H-terminated Si(100)-(2×1) (one H per dimer atom), band of the rock of CH3 bonded to Si (the highest in wavenumber of 3 such; 3 modes per cell) at the reacting site after the step Si-H* + SiMe3(NMe2) → Si-SiMe3* + HNMe2, 1.2 nm² per periodic cell; rev-vdW-DF2 (remark: not checked against measurements; the product may have lower forms); infrared band strength per cell for out-of-plane polarisation 65 km/mol
amorphous oxide with a metal composition of In:Ga:Zn = 1:3:6, Zn atom (bonded to 4 O at 1.89 to 2.04 Å), defect-free quenched configuration #2; r2SCAN with semicore states (remark: such values missed their lab check; a learned potential made the glass); zinc-67 quadrupolar coupling C_Q 18.2 MHz
aqueous cleavage of the Al-O bond of [Al(OH)3-OSi(OH)3]⁻ (a cluster model of a silicate of Al) by F⁻, 3 extra explicit H2O, [etchant] = 1 M, incoming ligand coordinates to the metal first; ωB97M-V/SMD//B3LYP-D4 (remark: this method missed its lab check; continuum solvation is poor at so high a charge; includes the metal's uptake of water; the metal may hold too few waters; forms with a further bridge, which can be much lower, were left out); reactant complex (RC) electronic energy relative to infinitely separated reactants -68.7 kJ mol⁻¹; electronic energy of transition state 1 (aluminum–fluorine bond formation) referenced to the infinitely separated reactants -45.5 kJ mol⁻¹; electronic energy of the intermediate (bond intact, new non-water ligand on the metal) relative to separated reactants -68.1 kJ mol⁻¹; ΔE(TS2, Al–O cleavage) relative to separated reactants -29.7 kJ mol⁻¹; electronic energy of the exit-channel complex relative to the separated-reactant asymptote -48.1 kJ mol⁻¹
the gas-phase reaction Te(NMe2)2 → Te(NMe2) + NMe2; ωB97M(2)//PBE0-D3(BJ) (remark: not checked against measurements); bond-breaking enthalpy at 298 K 184.9 kJ mol⁻¹
a free-standing (001) film of 4 cation layers cut from polar orthorhombic (Pca21) Hf0.5Zr0.5O2, polar axis c, Hf and Zr in alternate planes, in-plane lattice relaxed, with areas as cut, bare, faces named by its polarization as cut; LDA on r2SCAN+rVV10 geometries (remark: not checked against measurements); parent bulk phase energy with the monoclinic (P21/c) bulk set to zero 43.9 meV per cation
the gas-phase reaction Al(N(CH3)2)2(iPr-amd) → AlH(N(CH3)2)(iPr-amd) + CH3NCH2, iPr-amd: N,N'-diisopropylacetamidinate; PBE0-D3(BJ) (remark: the same calculation in ωB97M-V missed its lab check on main-group barriers); activation enthalpy of an individual reaction step at 298 K 213.5 kJ mol⁻¹; single-step activation entropy at 298 K and 1 bar -17 J/(mol K)
SiICH₂CHCH₂* on Co/Si-terminated CoSi₂(110); rev-vdW-DF2 (remark: the surface itself rearranges); adsorbate net charge from Bader charge analysis -1.01 e; work function change upon adsorption at one adsorbate per 1.21 nm² -0.21 eV; highest harmonic vibrational frequency of the adsorbate 2975 cm⁻¹
gas-phase reaction Zn(OEt)2 + H2O → Zn(OH)(OEt) + EtOH; ωB97M-V//PBE0-D3(BJ) (remark: not checked against measurements); reaction enthalpy change, ΔH_rxn (298 K) -2.8 kJ mol⁻¹; free energy change ΔG for the reaction at 298 K, 1 bar -11 kJ mol⁻¹; free energy change ΔG for the reaction at 500 K, 1 bar -19 kJ mol⁻¹; free energy change ΔG for the reaction at 700 K, 1 bar -27 kJ mol⁻¹
Pca2₁ ZrO₂ with 6.25% Gd on cation sites, compensated by vacancies on 1.56% of O sites, uniform cation-plane-crossing switching path through Pbcm (oxygen crosses), (111) film, ε_biax = +2%, one quasirandom Zr₃₀Gd₂O₆₃ cell; r2SCAN+rVV10 (remark: 4f levels left out); transition-state cell volume normalized per cation site 34.66 Å³; computed E_gap (at the transition state) 3.72 eV
aqueous-phase [Hf(OH)₄(H₂O)₂], S = 0 state in a distorted octahedral environment; B3LYP-D4/C-PCM with no outer waters; max. harmonic vib. freq. 3856 cm⁻¹
polar orthorhombic (Pca21) HfO2 with La on 6.25% of the cation sites, Ce on 3.12% of the cation sites and compensating vacancies on 1.56% of the O sites, stress-free, one quasi-random Hf29La2CeO63 cell; HSE06 (remark: not checked against measurements); arithmetic mean of the Voigt and Reuss bulk moduli 199 GPa; VRH shear modulus 101 GPa
I⁻ formation via the gas-phase ion-pair process HfI + e → I⁻ + Hf⁺ + e; B2GP-PLYP-D3(BJ)//ωB97X-D3(BJ) (remark: not checked against measurements; spin-contaminated; an atom's spin-orbit lowering may be too small); 0 K thermochemical threshold energy 7.14 eV
nitrogen incorporated in place of oxygen in an amorphous oxide of In, Ga and Zn in the atomic ratio 2:1:1, site: O, original coordination: 2 Ga (1.83, 1.84 Å) + 1 Zn (2.03 Å), Fermi level: CBM, reference states: ½N₂ and ½O₂; HSE06 (relaxed in HSE06) (remark: a learned potential made the glass; not checked against measurements, and a related check on crystals missed; one site in one model); formation energy in charge state +1 5.46 eV; formation energy in charge state 0 4.78 eV; formation energy in charge state -1 3.85 eV
β-silicon nitride, H interstitial, spin magnetic moments of 0 and 1 μB in charge states +1 and 0, respectively, metastable in charge state 0; HSE06 (remark: one charge is never the lowest (negative U); from an extrapolated curve; such values missed their lab check); relaxation energy in charge state 0, from the equilibrium geometry of charge state +1 1.22 eV; SHR in charge state 0, from the geometry of charge state +1 22
orthorhombic Pt₃Ge₂ (Cmcm, No. 63), relaxed using the r2SCAN functional, a the shortest axis and b the longest; PBEsol + Boltzmann transport with a constant mean free path (remark: not checked against measurements); orbital MR (B ⊥ I, Bλ = 100 T nm, three-axis average) 1.6 %; orbital MR (B ⊥ I, Bλ = 1000 T nm, three-axis average) 40 %; orbital magnetoresistance with field parallel to current (average of three axes, B times mean free path = 100 T nm) 1.1 %; orbital magnetoresistance with field parallel to current (average of three axes, B times mean free path = 1000 T nm) 23 %
OH-terminated amorphous HfO₂ (6.7 OH nm⁻²), reaction O-H* + HfCp(NMe2)3 → O-Hf(C5H5)(NMe2)2* + HNMe2 (HfCp(NMe2)3 = (cyclopentadienyl)tris(dimethylamido)hafnium) at a full inhibitor layer of pyrrole (bound by pyrrole + OH* → C4H4N* + H2O; 3.3 per nm²), less one molecule per cell,, in-plane cell area 1.19 nm², pressure of the gas 10 Pa; transition-state theory on rev-vdW-DF2//r2SCAN+rVV10 (remark: not checked against measurements; a spectator ligand has slipped on or left its metal; an unconfirmed saddle; one patch of a glass that a learned potential made; the separated products may be too high; with estimated vibrations); lg(r_net / s⁻¹) per site, competing pathways excluded, T = 150 °C -9.9; lg(r_net / s⁻¹) per site, competing pathways excluded, T = 250 °C -9.1; lg(r_net / s⁻¹) per site, competing pathways excluded, T = 350 °C -8.8
substrate-free ZrO₂ film 5 cation layers thick, cut parallel to the (101) plane of the tetragonal P42/nmc crystal, orientation given for a 3.6 × 3.6 × 5.2 Å bulk cell, each surface carrying 1 adsorbed H₂O per 45 Å²; r2SCAN+rVV10 (remark: not checked against measurements); mean Bader charge of the cations in cation layer 1, counted inward from the surface and averaged over the two faces 2.67 e; mean Bader charge of the cations in cation layer 2, counted inward from the surface and averaged over the two faces 2.69 e; mean Bader charge of the cations in cation layer 3, counted inward from the surface and averaged over the two faces 2.69 e
reaction 13 Al(C2H5)3(g) + 3 TiF4(g) → Ti3Al(s) + 12 Al(C2H5)2F(g) + 15/2 C2H4(g) + 15/2 C2H6(g); CCSD(T) with measured sublimation enthalpies and rev-vdW-DF2's formation energy of the solid; heat of reaction at 298 K (ΔH) -2.67 eV
non-polar orthorhombic (Pbcn) HfO2 with N on 6.25% of the anion sites and compensating vacancies on 3.12% of the O sites, no applied stress or strain, modeled with a Hf₃₂O₅₈N₄ cell; r2SCAN+rVV10; effective coordination of Hf atoms 5.7; mean Hf bond length 2.081 Å; effective coordination of O atoms 2.9; mean O bond length 2.085 Å; effective coordination of N atoms 3.1; mean N bond length 2.045 Å
gas-phase DEA reaction HfCl₂I + e⁻ → HfCl₂⁻ + I; r2SCAN-D4//ωB97X-D3(BJ) (remark: not checked against measurements; includes a large, rough spin-orbit shift); 0 K thermochemical threshold energy 2.65 eV
cubic trinickel aluminide (Pm-3m, No. 221), interstitial H diffusion, rate-limiting transition state for 3D diffusion, H with 2 Ni and 1 Al neighbors; r²SCAN (remark: run without spin, though r2SCAN would give the crystal moments); shortest H-Ni interatomic distance 1.49 Å; shortest H-Al interatomic distance 1.81 Å; H offset from the nearest ideal Ni position 1.34 Å; jump length of H 2.48 Å
non-crystalline In-Zn oxide of metal composition In:Zn = 2:1, O atom (bonded to 2 In and 2 Zn; 3.97 Å from the defect) at interstitial H (charge -1; as H on metal; nearest metals Zn at 1.6 Å, In at 2.1 Å, In at 3.1 Å, In at 3.6 Å and Zn at 3.6 Å); r²SCAN (remark: not checked against measurements; a learned potential made the glass; usually not the lowest form at this charge; without the cell's charged background, about 0.2 eV higher per unit of positive charge; with the core hole its sign may differ); O 1s binding energy shift in the initial-state approximation, relative to the O mean in the pristine film 0.01 eV; initial-state O 1s core-level shift (CLS) from the same atom's binding energy in the pristine structure -0.03 eV
Mo(110) (clean surface), surface Mo atom (bonded to 10 Mo, and to S of the adsorbate; level with the adsorbate-free surface's top heavy atom; one of 2 alike) beside reacted MeSH (split into CH3S (on Mo) and H (on Mo)), adsorbate coverage of 0.89 per nm²; r2SCAN ΔSCF on r2SCAN+rVV10 geometries (remark: its lab check passed, but had no case like this; other products may be lower); EB(Mo 3d5/2) (EF = 0, calibrated to one experimental line) 227.72 eV; binding energy offset of the molybdenum 3d5/2 photoemission peak from the substrate's own peak -0.17 eV; initial-state Mo 3d5/2 chemical shift referenced to the substrate signal -0.06 eV; core-hole screening contribution to the Mo 3d5/2 BE shift relative to the substrate signal -0.11 eV
amorphous hydrogenated silicon nitride (SiN:H) with 20 atomic percent hydrogen (simulation cell Si₄₄N₆₂H₂₆), reaction Si-H + H2S → Si-SH + H2 of one molecule with one Si-H bond, at one 1.48 Å bond picked for a low product, with the attacked Si bonded to 1 H and 3 N, and the leaving H to 1 Si, with the molecule beside it, before it reacts; r2SCAN+rVV10 (remark: the glass is a bond-switching model); atoms-in-molecules (AIM) charge on the Si undergoing attack 2.95 e; Bader charge on the leaving H atom -0.67 e; Bader charge on the S atom of the molecule 0.02 e; partial charge (Bader) on the transferred H -0.01 e
unmodified cobalt (0001), ordered monolayer of the sulfonic acid C18H38O3S (R-SO3H → RSO3* + ½ H2, R = octadecyl); rev-vdW-DF2 (remark: not checked against measurements; a small difference, which magnifies errors); grafting energy per additional molecule between grafting densities of 3.17 and 3.81 nm⁻² (negative = favourable) -2.2 eV; grafting energy per additional molecule between grafting densities of 3.81 and 4.76 nm⁻² (negative = favourable) -3.1 eV
AlN(10-10) with NH₂ and H coadsorbed one per site on all first-layer Al and N atoms respectively, band of the symmetric C-H stretch of CH3 bonded to N (5 modes per cell) at the reacting site after the step N-H* + Hf(NMe2)4 → N-Hf(NMe2)3* + HNMe2, 0.9 nm² per periodic cell; GGA-PBEsol (remark: not checked against measurements; the product may have lower forms; rough, from few k-points); total in-plane IR intensity per cell (both components added) 1000 km/mol
wurtzite Al₀.₆₇Sc₀.₃₃N(0001) capacitor with short-circuited Al(111) electrodes, 8 cation planes thick, ordered alloy with zigzag chains of the rarer cation, fcc Al strained to fit the film, abrupt single-domain model, with 1 N removed and 1 O added for each outermost cation at its top interface; RPBE on r2SCAN+rVV10 geometries (remark: not checked against measurements; an electrode reconstructed; carriers spilled into the film in r2SCAN+rVV10, so barriers and fields reflect a pinned band edge, not the interface; such voltages were far off in lab checks, mostly with the wrong sign); built-in potential at zero displacement field (top minus bottom electron barrier) -0.78 V
gaseous AsFCl, name: chlorofluoroarsenic; ωB97X-D3(BJ); Hirshfeld atomic charge of As 0.33 e; Hirshfeld atomic charge of F -0.20 e; Hirshfeld atomic charge of Cl -0.12 e; As Hirshfeld spin population 0.82; F Hirshfeld spin population 0.07; Cl Hirshfeld spin population 0.10
bare Cu(111) slab, reaction Ru(EtCp)2 → C14H17Ru* + H* (by C-H scission; Ru(EtCp)2 = bis(ethylcyclopentadienyl)ruthenium) at a full inhibitor layer of trichloro(propyl)silane (bound by Si(nPr)Cl3 → SiC3H7Cl2* + Cl*; 2.0 per nm²), less one molecule per cell,, in-plane cell area 1.48 nm², pressure of the gas 10 Pa; transition-state theory on rev-vdW-DF2//r2SCAN+rVV10 (remark: not checked against measurements; an unconfirmed saddle; the inhibitors move aside, over an unknown barrier; with estimated vibrations); activation energy of the reaction from the adsorbed state, from the local Arrhenius slope at 250 °C 1.14 eV; log10 of the first-order rate constant for reaction of the adsorbed species, in s⁻¹, at 250 °C 2.9; log10 of the reverse rate constant in s⁻¹ at 250 °C 4.8; log10 of the reactive sticking coefficient at 250 °C -6.1
(01-12) InF₃, reaction In* + 3 F* + PMe3(g) → In vacancy + InF3(PMe3)(g) at a top In atom (originally bonded to 6 F), 1.17 nm² slab cell; ωB97M-V//r2SCAN+rVV10 (remark: not checked against measurements); overall reaction energy per atom removed 3.25 eV
amorphous oxide with a metal composition of In:Ga:Zn = 2:1:2, O atom (bonded to 3 In and 1 Zn; 2.83 Å from the defect) at an O vacancy (charge 0; the missing O was bonded to 2 In and 2 Zn; nearest metals Zn at 1.8 Å, In at 1.9 Å, Zn at 2.2 Å, In at 2.5 Å and In at 2.9 Å); r²SCAN (remark: such values missed their lab check; a learned potential made the glass; it may ionize in a larger cell); ¹⁷O quadrupole coupling C_Q (eQV_zz/h) -1.68 MHz; electric field gradient asymmetry parameter 0.85
GaAs (F-43m), Be on Ga's site at the coherent twin boundary on (111), a rotation twin, charge -1; r2SCAN (VASP) (remark: not checked against measurements; uncertain by about 0.005 eV from the potential step across the fault); dopant segregation energy at the site closest to the fault plane, taken from the side of the polar fault with the lower dopant energy, negative values meaning segregation is favored 0.030 eV; dopant segregation energy at the most favorable site near the fault, taken from the side of the polar fault with the lower dopant energy, negative values meaning segregation is favored -0.001 eV